Computed values

We ran harmonic transition-state theory on rev-vdW-DF2 on the reaction Rh(acac)(cod)* → Rh(cyclo[CH2CH2CHCHCH2CHCHCH])(acac)* + H* on Rh(111) precovered with 2.5 CH3 per nm² (1.57 nm² cell, acac: acetylacetonate, cod: 1,5-cyclooctadiene) (remark: this method missed its lab check on clean surfaces' barriers; the layer rearranges into a higher form than its reference, and a lower one may exist; the search may have missed a lower arrangement of the layer; may be too fast, as any rise to the separated fragments isn't counted) and found that its log10 of the forward rate constant in s⁻¹ (200 °C) is 5.0, its log10 of the forward rate constant in s⁻¹ (300 °C) is 6.4 and its log10 of the forward rate constant in s⁻¹ (400 °C) is 7.4. We ran r2SCAN+rVV10 on rutile TiO2 with 2 Al for Ti and 1 O vacancy in 16 formula units (lowest arrangement found, (110) film strained 50% of the way to the lattice of MoO2, space group Cm) (remark: not checked against measurements; the rutile cell can't hold a distortion that may lower it; for one orientation of the dopants) and found that its effective coordination number of Ti is 5.5, its largest displacement of Ti from its ideal site is 0.38 Å and its largest displacement of O from its ideal site is 0.17 Å. We ran B2GP-PLYP-D3(BJ)//ωB97X-D3(BJ) on the gas-phase dissociative ionization e⁻ + TiCpCl3 → TiCl3 + Cp⁺ + 2 e⁻ (remark: not checked against measurements) and found that its thermochemical threshold energy at 0 K is 11.70 eV. When hydrogen at an interstitial site (H_i) in Ta (#229) (108-site supercell) is calculated with r2SCAN (remark: not checked against measurements), the site preference energy (by which it's more stable than H off-centre on a vacant Ta site, with any replaced atom going to the bulk) is 2.81 eV. We ran r2SCAN + Landauer transport on the fcc Ir Σ3(111)[1-10] symmetric tilt GB (coherent twin) with Si solute (substituting for Ir, 1.3 solute atoms per nm²) (remark: this method missed its lab check on pure metals' clean boundaries; may not be converged) and found that its specific resistance added to the clean boundary's is 0.109 fΩ m², its specific resistance is 0.207 fΩ m², its mean electron reflection probability is 28.1 % and its Landauer conductance per area is 1.360 ×10¹⁵ S/m². We ran transition-state theory on rev-vdW-DF2//r2SCAN+rVV10 on the reaction O-[C4H12NSi]* + MoCl5 → O-MoCl4* + [C4H12NSi]Cl at a full inhibitor layer of bis(dimethylamino)dimethylsilane (bound by SiMe2(NMe2)2 + H* → SiC4H12N* + C2H7N; 2.1 per nm²) on a-SiO2 slab with 4.1 surface OH per nm² (1.45 nm² cell, gas at 10 Pa) (remark: not checked against measurements; one patch of a glass that a learned potential made; the slab has a lower form; with estimated vibrations) and found that its log10 of the rate constant of the reaction from the adsorbed state in s⁻¹ (400 °C) is -7.2. When the reaction Si-O + HBr → Si-Br + H-O of one molecule with one Si-O bond in organosilicate glass (SiCOH) with CH2 as a quarter of its bridges (modelled as Si32C16O48H32) (at one 1.63 Å bond picked for a low transition state, with the attacked Si bonded to 3 O and 1 C, and the leaving O to 2 Si at an angle of 130° to the bond) is calculated with r2SCAN+rVV10 (remark: the glass is a bond-switching model; rough, as the saddle's unstable mode wasn't resolved; the attacked bond doesn't fully break), the zero-point correction to the transition-state energy (relative to the free gas and the empty glass) is 0.11 eV. We ran r2SCAN with a full core hole on the mean spectrum of 8 random O atoms in non-crystalline In–Ga–Zn oxide with [In]:[Ga]:[Zn] = 1:1:4 (defect-free, quenched sample 4, 1 eV broadening, energy scale calibrated to ZnO's measured peak) (remark: such values missed their lab check; a learned potential made the glass) and found that its onset of the O K-edge absorption (where the cross-section reaches 0.25 Mb) is 531.83 eV, its centroid of the O K-edge absorption (over 528 to 548 eV) is 538.44 eV, its peak energy of the O K-edge absorption (1st of 2 peaks) is 534.9 eV and its peak energy of the O K-edge absorption (2nd of 2 peaks) is 536.8 eV. We ran r2SCAN+rVV10 on an m-ZrO2 (-111) slab in vacuum (P21/c, 2 cation layers) (with 4 × (O replaced by 2 F) on each face per 44 Å² cell) (remark: not checked against measurements; it may have no barrier to the lower form; only metastable) and found that its change from the bulk in the spacing between cation layers 1 and 2 (counted from the face with the higher vacuum level) is 6.7 %. We ran LAK + Boltzmann transport on L12 Al3Lu(111) under a thin melt-quenched TiN layer (layer of 43 atoms per nm², mean of 2 samples, 120 Å² surface cell) (remark: the same calculation in r2SCAN missed its lab check on pure metals; a learned potential made the layer; so thin a layer can crystallize, which makes the result depend on the cell) and found that its diffuseness 1 - p of electron scattering (share of drift momentum lost, 0 if specular) is 0.829 and its added resistivity times thickness per surface of a thick film is 18.32 μΩ cm nm. When one Ne atom in organosilicate glass (SiCOH) with one methyl group to each Si (modelled as Si22C22O33H66) is calculated with rev-vdW-DF2 on r2SCAN+rVV10 geometries (remark: not checked against measurements; the glass is a bond-switching model; in some cells the gas only turns or shifts at the saddle, or what the saddle joins is unconfirmed, or the barrier is only a lower bound for its path, or one of the path's saddles is unconfirmed, so the barrier may be too low), the barrier to permeation (highest point of the easiest path through the glass, relative to the free gas, median over 5 cells) is 0.23 eV and the barrier to diffusion (highest point of the easiest path through the glass, relative to the lowest site, median over 5 cells) is 0.33 eV. We ran r2SCAN+rVV10 on initially bare AlN(10-10), after adsorbing 6.5 HBr per nm² (0.93 nm² cell) and found that its mean Bader charge before the modification (surface N bonded to 1 H of the added atoms) is -2.42 e, its mean Bader charge after the modification (surface N bonded to 1 H of the added atoms) is -2.11 e, its mean length of the intact back bonds to Al before the modification (surface N bonded to 1 H of the added atoms) is 1.804 Å and its mean length of the intact back bonds to Al after the modification (surface N bonded to 1 H of the added atoms) is 1.875 Å. When CH3NH2(ads) on CoSi2(111) with Si termination is calculated with r2SCAN+rVV10//rev-vdW-DF2 (remark: the same calculation in rev-vdW-DF2 missed its lab check), the adsorption energy (negative if bound) is -1.38 eV and the formation energy (against CH4(g), NH3(g) and H2(g)) is -0.23 eV. When tetragonal (P42/nmc) Hf0.5Zr0.5O2 co-doped with Al on 12.5% and Ti on 6.25% of the cation sites, with compensating vacancies on 3.12% of the O sites (stress-free, one quasi-random Hf13Zr13Al4Ti2O62 cell) is calculated with r2SCAN (remark: not checked against measurements; the tetragonal cell is distorted, and is tetragonal only on average), the mean optical permittivity is 4.64. We ran LAK on r2SCAN geometries on a Ga atom (bonded to 4 O; 3.61 Å from the defect) at an O vacancy (charge 0; the missing O was bonded to 1 In, 1 Ga and 1 Zn; nearest metals Ga at 1.4 Å, Zn at 2.0 Å, In at 2.0 Å, In at 3.3 Å and Zn at 3.4 Å) in non-crystalline In–Ga–Zn oxide with [In]:[Ga]:[Zn] = 2:3:1 (remark: such values missed their lab check; a learned potential made the glass; the sign means little, as η is near 1) and found that its quadrupole coupling C_Q of ⁷¹Ga is 16.7 MHz. We ran r2SCAN on the Cl-for-O substitution in amorphous In-Ga oxide with 1 In to every 1 Ga (mean over sites, Fermi level at the conduction band minimum, against ½Cl2 and ½O2) (remark: a learned potential made the glass; not checked against measurements) and found that its formation energy (charge +1) is 1.90 eV. We ran ωB97M-V//ωB97X-D3(BJ) on gaseous Ru(allyl)Cl(CO) (name: (allyl)(carbonyl)chlororuthenium) and found that its Ru 4d share of the orbital emptied by vertical ionization is 77 %, its C 2p share of the orbital emptied by vertical ionization is 8 %, its Cl 3p share of the orbital emptied by vertical ionization is 7 %, its Ru 5s share of the orbital emptied by vertical ionization is 6 % and its root-mean-square radius of the orbital emptied by vertical ionization is 1.4 Å. When a single Rh adatom on one-layer MoSe2 (unreacted with the surface) is calculated with rev-vdW-DF2 (remark: the same calculation in r2SCAN+rVV10 missed its lab check), the binding energy against the free atom (positive if bound) is 3.00 eV. When the reaction Ti(CH3CH(CH3)O)4(g) + Al(C2H5)3(g) → TiAl(s) + 2 CH3CH2CH3(g) + 2 CH3CHCH2(g) + C2H4(g) + 4 CO(g) + 11/2 H2(g) is calculated with r2SCAN+rVV10//rev-vdW-DF2 (remark: this method missed its lab check, putting depositions too far uphill), the electronic reaction energy is 13.38 eV, the reaction free energy with each gas at 1 bar (200 °C) is 3.46 eV, the reaction free energy with each gas at 1 bar (300 °C) is 1.73 eV and the reaction free energy with each gas at 1 bar (400 °C) is 0.01 eV. When the reaction PH3(g) → PH2* + H* (dissociative adsorption; PH2 goes to the Si atom and H to the Ga atom) at the two atoms of one dimer (bare Si and bare Ga) on bare silicon (001) wafer surface, 2×1 reconstructed (2.36 nm² cell) is calculated with transition-state theory on HSE06-D3(BJ)//r2SCAN+rVV10 (remark: r2SCAN+rVV10 missed its lab check on barriers), the log10 of the rate of crossing the barrier in s⁻¹ (from the gas at 1 Torr, per free site, 400 °C) is 2.7, the log10 of the rate of crossing the barrier in s⁻¹ (from the gas at 1 Torr, per free site, 600 °C) is 2.8, the log10 of the rate of crossing the barrier in s⁻¹ (from the gas at 1 Torr, per free site, 800 °C) is 2.8 and the log10 of the rate of crossing the barrier in s⁻¹ (from the gas at 1 Torr, per free site, 1000 °C) is 2.9. We ran HSE06 on Pt2NiGe (Fmmm) (r2SCAN structure, axes a < b < c) and found that its mean Fermi velocity is 4.00 ×10⁵ m/s. When the reaction GeFCl2(g) → GeCl2(g) + F(g) is calculated with CCSD(T)//ωB97X-D3(BJ) (remark: not checked against measurements), the bond dissociation energy at 0 K is 3.17 eV. We ran HSE06 on r2SCAN geometries on a Zn atom (bonded to 5 O; 3.80 Å from the defect) at an O vacancy (charge 0; the missing O was bonded to 3 In and 1 Ga; nearest metals In at 2.0 Å, In at 2.1 Å, In at 2.3 Å, Ga at 2.6 Å and In at 3.5 Å) in amorphous In-Ga-Zn oxide (In:Ga:Zn = 5:1:3) (remark: such values missed their lab check; a learned potential made the glass; it may ionize in a larger cell) and found that its quadrupole coupling C_Q of ⁶⁷Zn is -8.4 MHz. When the reaction ZrCl4(OH2)(g) → ZrCl3(OH2)(g) + Cl(g) is calculated with r2SCAN-D4//ωB97X-D3(BJ) (remark: not checked against measurements), the bond dissociation energy at 0 K is 4.81 eV. When a Sn atom (bonded to Ni of the surface) of intact adsorbed SnCl4 on clean NiAl(110) slab (coverage 1.08 per nm²) is calculated with r2SCAN+rVV10 (remark: partly dissociated, with a bond stretched by over 18%; at best metastable, as a reacted form is lower), the bond length Sn-Ni (to the surface) is 2.61 Å and the height above the adsorbate-free surface's top heavy atom is 2.4 Å. We ran HSE06 on r2SCAN geometries on an H atom (neighbours Ga at 1.62 Å (which has 3 O), In at 2.14 Å (4 O); nearest O at 2.78 and 2.81 Å) at an O vacancy holding one H (charge 0; as H on metal; the missing O was bonded to 2 In and 1 Ga; nearest metals Ga at 1.7 Å, In at 2.3 Å, In at 3.3 Å, Ga at 3.5 Å and Zn at 3.7 Å) in a-InGaZnO4 obtained at a quenching rate of 270 K ps⁻¹ (remark: a learned potential made the glass; this form is never the stable one in HSE06) and found that its net s spin on the atom (in its PAW sphere) is 0.003 electrons. We ran detailed balance with unit sticking on optB88-vdW//rev-vdW-DF2 on SiH3Br* on Si-terminated C54-TiSi2(111) (remark: the same calculation in rev-vdW-DF2 missed its lab check on binding energies; a pose with a barely broken bond is lower; some starts fell apart, so it may be short-lived) and found that its log10 of the desorption rate constant in s⁻¹ (200 °C) is 11.6, its log10 of the desorption rate constant in s⁻¹ (300 °C) is 12.1 and its log10 of the desorption rate constant in s⁻¹ (400 °C) is 12.4. When the gas-phase dissociative ionization e⁻ + AlCl2(OiPr) → AlCl2⁺ + OiPr + 2 e⁻ is calculated with PBE0-D3(BJ)//ωB97X-D3(BJ) (remark: not checked against measurements), the thermochemical threshold energy at 0 K is 12.57 eV. We ran r2SCAN molecular dynamics on the recoil ejection of HfF from the surface of amorphous HfO2 with 6.7 OH per nm², then modified (OH replaced by F: 0.8 per nm²) (kick along the outward normal to the group HfF as a whole, which has 6 Hf-O bonds to the surface and whose Hf lies 1.67 Å below the highest atom, 1.19 nm² cell at 0 K) (remark: not checked against measurements; may be off, as the trajectory didn't conserve energy well; the fragment may still share charge with the slab where its flight was stopped; it passes close to another atom; a learned potential made the glass; the threshold for a recoil of one of its atoms alone could be quite different) and found that its threshold recoil energy (at which the Hf leaves as HfF(OH)4) is 15.2 eV. We ran ωB97M-V/C-PCM//B3LYP-D4 on the aqueous oxidation of the Ge-H bond of Ge(SiH3)2(OH)-H (a cluster model of SiGe) by peracetic acid (3 further explicit waters, etchant at 1 mol/L, one-step oxidation) (remark: this method missed its lab check; B3LYP-D4 and ωB97M-V disagree, so the saddle may be misplaced; probably too high, as this functional overestimates saddles with a long O-O bond; ωB97M-V's barriers for Ge and SiGe are far above those from measured etch rates) and found that its Gibbs energy barrier at 25 °C (largest rise from the reactants or any minimum reached first) is 132.0 kJ/mol and its log10 of the Eyring rate per bond in s⁻¹ (25 °C, 1 mol/L of etchant) is -10.3. We ran PBEsol on the perovskite modification of BaTiO3 ((001) film at -1% biaxial strain, space group Cm, pseudocubic axes a ≤ b) (remark: not checked against measurements; functionals give different space groups) and found that its lattice constant a is 3.950 Å, its lattice constant b is 3.950 Å, its lattice constant c is 4.051 Å, its volume per formula unit is 63.21 Å³, its mean bond angle at the anions that join octahedra is 172.9 degrees and its largest deviation of a cell angle from 90° is 0.1 degrees. We ran HSE06-D3(BJ)//r2SCAN+rVV10 on the etch step (*Si)(*SiH)2SiH + NH3(g) → (*SiH)2SiH(NH2) + *SiH (NH3 breaking the Si-Si back bond) on H/Si(110) at a coverage of one H on every top-layer Si atom (1.25 nm² cell) (remark: its k-points omit Γ, so the gap may be too wide) and found that its calculated gap of the thin slab with its surface states (before the step) is 2.51 eV, its highest occupied level of the slab (before the step, relative to vacuum) is -5.54 eV, its lowest unoccupied level of the slab (before the step, relative to vacuum) is -3.03 eV and its calculated gap of the thin slab with its surface states (with the products adsorbed) is 2.56 eV.